Simulation summary

Q: What does ωB97X-D3(BJ) give for gaseous GeF3(OH)⁻ (doublet, anion of: trifluoro(hydroxy)germane)?
A: The largest F–Ge–O bond angle is 106 °.